Calculated properties

## As1 Co2 O6 (space group Pnn2, no. 34)
r2SCAN+U results
calculated density: 5.85 g cm⁻³

## Pb7 S10 Tl2 (space group P-3m1, no. 164)
r2SCAN results
magnetization M: 0.00 Bohr magnetons per atom

## Cs3 K2 Na1 Sb2 (space group Pmc21, no. 26)
PBE results
enthalpy of formation: -0.40 eV/atom

## Zr2AlN MAX phase, compare: mixture
PBEsol results
volume calculated with the PBEsol functional: 16.08 A^3/atom
PBEsol formation enthalpy ΔHf at 0 K: -1.204 eV/atom